HF(ads) → F(ads) + H(ads) on Mo(110) with 10.7 F atoms per nm² preadsorbed, 1.12 nm² surface supercell | optB88-vdW//rev-vdW-DF2 (remark: the same calculation in rev-vdW-DF2 missed its lab check on clean surfaces' barriers; the layer has a lower arrangement that the search missed; the layer rearranges into a higher form than its reference, and a lower one may exist; any barrier to entering the layer is left out) | saddle-point energy with respect to the gaseous reactant: -0.02 eV
the reaction RuO4* → RuO3* + O* on Ru(0001) precovered with 11.8 Si per nm², 1.02 nm² cell | r²SCAN+rVV10//rev-vdW-DF2 (remark: the same calculation in rev-vdW-DF2 missed its lab check on clean surfaces' barriers; the layer has a lower arrangement that the search missed; the barrier may be too high, as the path starts above the reactants' lowest state; the saddle has no imaginary mode on a rigid slab; the surface itself rearranges; the layer rearranges into a lower form than its reference) | saddle-point energy with respect to the gaseous reactant: -9.78 eV
SiF₃CH₃* dissociation to SiF₂CH₃* + F* at the (111) surface of iridium | RPBE//rev-vdW-DF2 | saddle-point energy with respect to the gaseous reactant: 1.69 eV
elementary step *O₂ → 2 *O on Rh(111) in the presence of 1.9 adsorbed EtCp per nm², 1.57 nm² surface supercell | optB88-vdW//rev-vdW-DF2 (remark: the same calculation in rev-vdW-DF2 missed its lab check on clean surfaces' barriers; any barrier to entering the layer is left out) | saddle-point energy with respect to the gaseous reactant: -1.98 eV